Simulation summary

r2SCAN meta-GGA predicts that an O atom (neighbours Ga at 1.94 Å (which has 3 O), Zn at 1.99 Å (4 O), In at 2.12 Å (5 O), In at 2.38 Å (4 O); 2.15 Å from the defect) at an O vacancy holding one H (charge -1; as H on metal; the missing O was bonded to 2 In and 1 Ga; nearest metals In at 1.6 Å, Ga at 2.4 Å, In at 2.4 Å, Ga at 2.8 Å and Zn at 3.1 Å) in amorphous In-Ga-Zn-O (In:Ga:Zn = 2:3:1) (remark: such values missed their lab check; a learned potential made the glass; metals trap two of the electrons, and in HSE06 such forms are almost never as stable as charge +1) has a quadrupole coupling C_Q of ¹⁷O of -2.55 MHz and a field-gradient asymmetry η of 0.35.
rev-vdW-DF2 predicts that the band of the bend of OH bonded to Si (the lower in wavenumber of 2 such; one mode per cell) at the reacting site after the step O-H* + HfCl4 → O-HfCl3* + HCl on α-quartz SiO2(10-10) with a vicinal silanol density of 7.6 nm⁻² (A_cell = 1.3 nm²) (remark: such values missed their lab check in r2SCAN+rVV10; the product may have lower forms) has a harmonic wavenumber of 1021 cm-1.
r2SCAN+rVV10 predicts that the reaction O-H* + SiMeCl3 → O-SiMeCl2* + HCl (first ligand exchange) on hydroxylated monoclinic HfO2(-111), with 2.3 terminal OH and 2.3 bridging OH per nm² (1.31 nm² cell) (remark: that state lies past the path's highest saddle) has a zero-point correction to the adsorption energy before reaction of 0.04 eV.
RPBE on rescaled r2SCAN geometries predicts that the Al-F complex (substitutional Al and off-center substitutional F on two Ir sites) in Ir [No. 225] (separated by 1.81 Å, their lattice sites by 2.72 Å, no host atom adjacent to both, 2 Ir around F, 108-site supercell) (remark: the same calculation in r2SCAN missed its lab check on indium's pairs in Cu and Ag; may include binding to the vacancy beside F) has a binding energy (positive if they attract) of 0.912 eV.
rev-vdW-DF2 gives the reaction HfCp2(NH)Cl* → HfCp2Cl* + NH* on Hf/N-terminated HfN(100) (remark: this method missed its lab check; a lower path, on which other bonds change too, may exist; the barrier may be too low, as DFT didn't follow the whole path; the barrier may be far too high, as the path may not begin at the reactant's lowest pose) an activation barrier from the adsorbed reactant of 2.09 eV.
HSE06 hybrid DFT gives the Mg–Ti complex (Mg_Zr–Ti_Zr) in monoclinic ZrO2 (charge -1, spin 1/2, about C1 symmetry, nucleus: O with 1 Mg at 2.17 Å and 2 Zr at 2.21 to 2.26 Å, with the most spin) (remark: this charge is never the stable one) an isotropic ¹⁷O hyperfine coupling a of -44.1 MHz, an axial ¹⁷O hyperfine coupling b (A∥ = a + 2b) of -127 MHz, a quadrupole coupling eQVzz/h of ¹⁷O of -15.0 MHz, a field-gradient asymmetry η of 0.08, a net spin on the atom (in its Voronoi cell) of 0.868 electrons and a net s spin on the atom (in its PAW sphere) of 0.012 electrons.
harmonic transition-state theory on optB88-vdW//rev-vdW-DF2 predicts that the reaction Ti(C6H6)* → Ti(cyclo[CCHCHCHCHCH])* + H* on Si/Ti-terminated Ti5Si3(0001) (remark: the same calculation in rev-vdW-DF2 missed its lab check on barriers; the program warned about an electronic state) has a log10 of the forward rate constant in s⁻¹ (200 °C) of 5.7, a log10 of the forward rate constant in s⁻¹ (300 °C) of 7.1, a log10 of the forward rate constant in s⁻¹ (400 °C) of 8.0 and a log10 of the backward rate constant in s⁻¹ (300 °C, per site at unit coverages) of 0.8.
r2SCAN meta-GGA predicts that substitutional F in C [No. 227] (charge -2, C1 symmetry, atom: the defect's F, with 1 C as neighbours) has an on-site force constant (stiffest axis, with all other atoms held) of 56.1 eV/Å², an on-site force constant (middle axis, with all other atoms held) of 11.2 eV/Å² and an on-site force constant (softest axis, with all other atoms held) of 8.20 eV/Å².
r2SCAN meta-GGA predicts that (V_O + F) near the interface of amorphous SiO2 with overlying orthorhombic Hf0.5Zr0.5O2(100) (orthorhombic Hf0.5Zr0.5O2 side, distance to interface 1 = 1.8 Å) (remark: one site in one model; the defect moves or rebonds away from this site; not checked against measurements) has a passivation reaction energy (negative if exothermic) exchanging atoms with F2 molecules (Fermi level at mid-gap of orthorhombic Hf0.5Zr0.5O2) of -3.44 eV and a passivation reaction energy (negative if exothermic) from HF, releasing 1/2 H2 (Fermi level at mid-gap of orthorhombic Hf0.5Zr0.5O2) of -0.62 eV.
optB88-vdW on rev-vdW-DF2 geometries predicts that an ordered monolayer of the amine C6H7N (R-NH2 → RNH2*, R = phenyl) on bare (100)-oriented copper surface (remark: this kind of calculation missed its lab check; at one density or more, not every molecule is bonded to the surface) has a packing density with the lowest energy per molecule (out of 3.94, 4.51 and 5.26) of 3.94 molecules/nm².
HSE06 ΔSCF on r2SCAN+rVV10 geometries predicts that a C atom (in C4H10AlO2; bonded to 3 H and O) of the adsorbed product of the step O-AlMe(OiPr)* + H2O2 → O-Al(OMe)(OiPr)* + H2O (earlier: AlMe2(OiPr) monomer binds at O-H and loses Me as CH4) on hydroxylated α-Al2O3(0001), with 15.3 bridging OH per nm² (coverage 0.73 per nm²) (remark: its lab check passed, but had no case like this; the product may have lower forms) has a core-level C 1s binding energy (from the vacuum level of the adsorbate-free surface, calibrated to one measured line) of 290.23 eV.
vdW-DF2 predicts that Me3SiCl on pristine TiC(100) (coverage 0.82 per nm², reacted: split into SiC3H9 (on C) and Cl (on Ti), 1 Si-Cl bond opened) (remark: the same calculation in r2SCAN+rVV10 missed its lab check; other products may be lower) has a reactive adsorption energy from the gas (negative if exothermic) of -1.34 eV.
r2SCAN+rVV10 predicts that SiH3(NMe2) adsorbed on bare β-Si3N4(10-10) (molecular adsorbate, areal density 0.76 nm⁻²) (remark: at best metastable, as a reacted form is lower in r2SCAN+rVV10) has a net Bader charge on the adsorbate of 0.05 e and a vacuum level shift on adsorption of -1.41 eV.
RPBE//rev-vdW-DF2 gives adsorbed CH3CH2I on a molybdenum (110) surface already covered with 1.7 ethylbenzene molecules per square nanometer (1.75 nm² cell, PhEt: ethylbenzene) (remark: the same calculation in rev-vdW-DF2 missed its lab check on clean surfaces; the search may have missed a lower arrangement of the layer; the clean surface's cell may differ in width) a change in adsorption energy from the clean surface (positive if weaker) of 0.32 eV.
RPBE on rescaled r2SCAN geometries gives (0001) cleavage with Co replacing Ru atoms at the fracture plane in Ru [No. 194] (Co coverage of the plane 15.79 atoms nm⁻² or 1 per primitive 1×1 cell, no net cell charge, cleavage through a 2.13 Å interlayer gap) (remark: the same calculation in r2SCAN missed its lab check) a change in the relaxed work of separation per Co atom (its segregation energy from the crystal to the new surface, negative if it embrittles) of -0.24 eV and a relative change in the relaxed work of separation (from the pure crystal's) of -12.7 %.